Simulation summary

YB4 (P4/mbm), neutral Y vacancy, 40-atom cell, Y-rich by PBE => formation energy 4.5 eV
ordered In₀.₅Ga₀.₅N (P3m1), neutral Ga_In defect, 36-atom host supercell, chemical potentials taken from the elemental phases by PBEsol => formation energy -1.4 eV
Ga3Al2N5 (Cm), neutral Al-on-Ga antisite (site 3 of 3), 30-atom cell, from the pure elements by PBEsol => formation energy -1.7 eV
ordered AlSe₀.₆₂₅S₀.₃₇₅ (P3m1), neutral Va_Se defect (site 5 of 5), 48-atom host supercell, chemical potentials taken from the elemental phases by PBE+D3(BJ) => formation energy 3.0 eV
AlGa₂O₆Sc (R3), neutral Va_Al defect, 40-atom host supercell, chemical potentials taken from the elemental phases by MACE-MPA-0 (machine-learned potential) => formation energy 11.4 eV
ordered Si₀.₅Ge₀.₂₅Sn₀.₂₅ (P4̄m2), neutral Va_Si defect, biaxially strained by +2% in the (001) plane, supercell of 32 atoms, pure-element chemical potentials by optB86b-vdW (remark: doubtful: it includes the strain energy of another functional's geometry) => formation energy 1.6 eV
ordered Sn₀.₅Ge₀.₅ (P6₃mc), neutral Va_Ge defect, 36-atom cell, Ge-rich growth conditions by PBEsol => formation energy 1.3 eV
BiSbTe₃ (C2/m), neutral Va_Bi defect, 30-atom host supercell, chemical potentials taken from the elemental phases by LDA => formation energy 2.3 eV
CGe₅ (I4̄m2), neutral Hᵢ defect, 30-atom cell, Ge-rich growth conditions by SevenNet-l3i5 (machine-learned potential) => formation energy -0.3 eV
ordered Sc₀.₇₅In₀.₂₅N (Pmmm), neutral Va_N defect (site 3 of 3), 32-atom host supercell, chemical potentials taken from the elemental phases by r2SCAN => formation energy 3.0 eV
KLaAl8 (C2/m), neutral Al vacancy (site 1 of 4), 30-atom cell, from the pure elements by PBE => formation energy 1.0 eV
hcp elemental silver, neutral Agᵢ defect, biaxially strained by -0.75% in the (0001) plane, supercell of 36 atoms, pure-element chemical potentials by PBE (remark: doubtful) => formation energy 3.5 eV
Ga5AlAs6 (Pm), neutral As vacancy (site 4 of 6), 24-atom cell, from the pure elements by r2SCAN (remark: doubtful) => formation energy 3.5 eV
ordered Hf₀.₅Zr₀.₅S₂ (P3̄m1), neutral Sᵢ defect, 36-atom host supercell, chemical potentials taken from the elemental phases by LDA (remark: doubtful: it includes the strain energy of another functional's geometry) => formation energy 0.8 eV
MoNbS₄ (P6̄m2), neutral Va_Mo defect, 24-atom host supercell, chemical potentials taken from the elemental phases by LDA (remark: doubtful: it includes the strain energy of another functional's geometry) => formation energy 7.0 eV
CrAsBr (R3m), neutral antisite As on the Br sublattice (site 1 of 2), 24-atom host supercell, chemical potentials taken from the elemental phases by PBE (remark: doubtful: it includes the strain energy of another functional's geometry) => formation energy 1.7 eV
GaIn₂Sb₃ (P3m1), neutral Va_In defect (site 1 of 2), 24-atom host supercell, chemical potentials taken from the elemental phases by r2SCAN+D4 (remark: doubtful: it includes the strain energy of another functional's geometry) => formation energy 2.8 eV
chalcopyrite copper gallium ditelluride, neutral Liᵢ defect, 32-atom host supercell, chemical potentials taken from the elemental phases by PET-OMat-S+D3(BJ) (machine-learned potential) => formation energy -0.6 eV
AlAsInP (R3m), neutral Asᵢ defect, biaxially strained by -1.5% in the (0001) plane (ordered-cell indices), supercell of 28 atoms, chemical potentials of the pure elements by PBEsol => formation energy 2.6 eV
Pt3S2Se4 (C2/m), neutral Se-on-S antisite, 27-atom cell, from the pure elements by PBE+D3(BJ) => formation energy 0.1 eV
ferroelectric LN (R3c), neutral Va_Li defect, 40-atom host supercell, chemical potentials taken from the elemental phases by AM05 (remark: doubtful: it includes the strain energy of another functional's geometry) => formation energy 5.2 eV
CSi₇ (Amm2), neutral Si_C defect, 32-atom cell, Si-rich growth conditions by LDA (remark: doubtful: it includes the strain energy of another functional's geometry) => formation energy -0.3 eV
Hf5N5O2 (C2/m), neutral N vacancy (site 2 of 3), 36-atom cell, from the pure elements by PET-MAD-S 1.6 (machine-learned potential) => formation energy 4.5 eV
dhcp aluminium, neutral Alᵢ defect, 48-atom host supercell, chemical potentials taken from the elemental phases by PBE => formation energy 2.7 eV
ordered CdS₀.₅Se₀.₅ (P3m1), neutral Va_Cd defect (next to 1 S and 3 Se), 32-atom host supercell, chemical potentials taken from the elemental phases by revPBE (remark: doubtful: it includes the strain energy of another functional's geometry) => formation energy 2.8 eV
rutile iridium dioxide, neutral Oᵢ defect, 24-atom cell, O-rich growth conditions by MACE-MPA-0 (machine-learned potential) => formation energy 2.7 eV
GePt₂ (P31m), neutral Va_Ge defect (site 1 of 2), 27-atom cell, Pt-rich growth conditions by PET-MAD-S 1.6 (machine-learned potential) => formation energy 0.5 eV
Si5GeN8 (Pm), neutral Ge interstitial, 28-atom cell, from the pure elements by PBEsol => formation energy 5.2 eV
FeB-type TiSi (Pnma), neutral Si vacancy, 32-atom cell, Si-rich by PBE => formation energy 2.7 eV
Cu₄PtY (F4̄3m), neutral Va_Pt defect, 24-atom host supercell, chemical potentials taken from the elemental phases by PBE+rVV10L (remark: doubtful: it includes the strain energy of another functional's geometry) => formation energy 2.5 eV
ordered Si₀.₅Ge₂.₅N₄ (Pm), neutral Va_N defect (site 3 of 8), 28-atom host supercell, chemical potentials taken from the elemental phases by PBEsol (remark: doubtful: it includes the strain energy of another functional's geometry) => formation energy 2.4 eV
Co₂Si₂TiV (Pmn2₁), neutral Ti_V defect, 24-atom host supercell, chemical potentials taken from the elemental phases by PET-OMat-S (machine-learned potential) => formation energy -0.7 eV